Computed values

Crystal, Space group, System, Method, Remark, Result, measured
Lu2RhTl, P4/mmm, -, r2SCAN+rVV10, -, shear modulus 30 GPa; E-modulus 80 GPa, -
SrHf(BO3)2, R-3, -, DD-RSH-CAM with spin-orbit coupling, -, computed energy gap 9.12 eV, -
Sc5Sb2Te2, Cmce, -, r2SCAN+rVV10, -, formation energy per atom -1.10 eV/atom, -
TiTa4S10, R3m, -, r2SCAN, -, volume 20.6 Å³ per atom, -
monoclinic barium orthotitanate, -, -, "the study of doping limits (r2SCAN, against HSE06's band edges)", -, n-type Fermi-level pinning position below the conduction band edge 0.32 eV; EF − EV at the p-type doping limit 1.13 eV, -
Be15MoO16, "Cm, No. 8", -, r2SCAN, -, bulk modulus B 208 GPa, -
V2RuGe, Ama2, (031) surface, r2SCAN, -, surface formation energy 2.41 J m⁻², -
tetragonal tantalum (100), "P4_2/mnm, No. 136", -, r2SCAN, -, surface formation energy 2.85 J m⁻², "Ta (bcc, Im-3m): mean surface energy 2.8 J/m²"
CaHgO2, "R-3m, No. 166", -, HSE06, -, computed lowest direct bandgap 2.58 eV, -
PdIn31Te16Se32, P1, -, r2SCAN+rVV10, -, computed energy gap 0.47 eV, -
Cs2SCl6, "Fm-3m, No. 225", -, r2SCAN+rVV10, -, bulk modulus B 16 GPa, -
Sr2RuN2, I4/mmm, -, r2SCAN+rVV10, -, bulk modulus B 77 GPa, -
Pb2Ti3O8, "C2/m, No. 12", Na interstitial, "the study of a defect (r2SCAN+rVV10, against HSE06's band edges, with one trapped carrier's self-interaction removed)", -, defect formation energy at mid-gap under the most favorable growth conditions 0.75 eV; interstitial formation energy at mid-gap (elemental reference) -1.03 eV, -
Sr2BN2F, "Pnma, No. 62", -, r2SCAN, -, shear modulus 22 GPa; E-modulus 61 GPa, -
In2(N2H6)F8·2H2O, "P-1, No. 2", -, r2SCAN+rVV10, -, calculated density 3.40 g/cm³; decomposition energy ΔEd (compound minus competing phases) 36 meV/atom; atomisation energy per atom 3.72 eV/atom, -
Cu2InGaS4, I-42m, (001) surface, r2SCAN+rVV10, -, surface formation energy 0.55 J m⁻², -
stannite Cu2HgSiTe4 (102), "I-42m, No. 121", -, r2SCAN+rVV10, -, H2O adsorption energy with the functional used in this calculation -0.55 eV, -
BOYS, "R-3, No. 148", N interstitial, r2SCAN, with the framework broken, binding energy for single-N insertion -3.70 eV, -
Zr4MoC5, "R-3m, No. 166", -, r2SCAN, -, calculated density 6.96 g/cm³; decomposition energy ΔEd (compound minus competing phases) 53 meV/atom; atomisation energy per atom 7.43 eV/atom; N(EF) 0.24 per eV per atom, -
Ca3La2Pb3, P63/mcm, -, r2SCAN, -, bulk modulus B 38 GPa, -
Rb2SiTe5, "I4/mcm, No. 140", -, r2SCAN+rVV10, -, volume 35.7 Å³ per atom, -
Ba2Ir3O8, "C2/m, No. 12", -, HSE06, -, computed energy gap 0.44 eV, -
La3CoSn7, "Amm2, No. 38", -, r2SCAN+rVV10, -, magnetization M 0.00 Bohr magnetons per atom, -
Ba2BiInSe5, "Cmc2_1, No. 36", -, r2SCAN+rVV10, -, calculated density 6.02 g/cm³; decomposition energy ΔEd (compound minus competing phases) -24 meV/atom; atomisation energy per atom 4.01 eV/atom, "density 6.049 g/cm³ (single crystal, 293 K, X-ray density, single-crystal X-ray diffraction)"